Computed values

At the r²SCAN level, LaZn [Pnma, #62] shows a La 5d partial density of states at the Fermi level per eV per La atom of 0.86, a La 4f partial density of states at the Fermi level per eV per La atom of 0.10 and a Zn 3d partial density of states at the Fermi level per eV per Zn atom of 0.009.

According to r²SCAN, MgGa5 [Cmmm] has a Ga 4s partial density of states at the Fermi level per eV per Ga atom of 0.12 and a Ga 4p partial density of states at the Fermi level per eV per Ga atom of 0.27.